First-principles data

Compound; Case; Theory; Remark; ¹⁷O NMR quadrupolar coupling parameter C_Q [MHz]; Asymmetry parameter of the nuclear quadrupole interaction
amorphous form of InGaZnO₄; "O atom (bonded to 1 Ga and 3 Zn; 3.38 Å from the defect) at interstitial H (charge +1; as a hydroxyl; nearest metals Zn at 2.4 Å, In at 2.7 Å, In at 2.9 Å, Zn at 2.9 Å and In at 2.9 Å)"; r2SCAN; "such values missed their lab check; a learned potential made the glass; includes a lasting rearrangement of the glass"; 3.29; 0.76